* gas-phase dissociative ionization e⁻ + SnH2(vinyl) → SnH(vinyl) + H⁺ + 2 e⁻: r2SCAN-D4//ωB97X-D3(BJ) (remark: not checked against measurements) thermodynamic energy threshold E_thr at 0 K 15.65 eV
* HF adsorbate on a fluorinated α-Al₂O₃(0001) slab, 15.3 bridging F atoms/nm², coverage 0.73 per nm², intact: r2SCAN+rVV10 (remark: not checked against measurements) binding energy to the surface (negative if bound) -0.16 eV
* wurtzite Al₀.₆₇Sc₀.₃₃N with 4.17% Zn and 4.17% Si on the cation sublattice, stress-free, one quasi-random Al28Sc16Si2Zn2N48 cell: HSE06 hybrid DFT longitudinal wave velocity along the c axis at constant electric displacement 8.65 km s⁻¹
* MoSi₂ (#139), vacancy-assisted Ni migration, on Mo's site, paired with a vacancy of Mo: PBEsol on r2SCAN geometries (remark: not checked against measurements; may not be converged with the cell's size) solute–vacancy binding energy (positive = attractive) 0.23 eV